First-principles data

DFT (LDA) predicts that YAgS<sub>2</sub>(100) surface [P2/m, #10] (13.0 Å thick) (remark: doubtful: it includes the strain energy of another functional's geometry) has an E<sub>surf</sub> of 0.46 J m-2.

DFT-r2SCAN gives Pt<sub>2</sub>Ni<sub>3</sub>Al<sub>5</sub>(110) surface [P2/m, #10] (8.2 Å thick) an E<sub>surf</sub> of 1.95 J m-2.

DFT-HSE06 gives Ru<sub>5</sub>Ni<sub>3</sub>(11-20) surface [P-6m2, #187] (5.3 Å thick) (remark: doubtful: it includes the strain energy of another functional's geometry) an E<sub>surf</sub> of 3.10 J m-2.

BEEF-vdW predicts that the (110) surface of Pt2Au [I4/mmm] (4.0 Å film) (remark: doubtful: it includes the strain energy of another functional's geometry) has an E<sub>surf</sub> of 1.51 J m-2.